Computed values

## Ni₂PtFe (Pmmm, no. 47)
PBE results
net magnetization: 1.1 μB/atom

## spinel Co₂FeO₄
PBE results
net magnetization: 0.6 μB/atom
experiment: saturation moment per atom 0.14 μB (spinel, 0 K)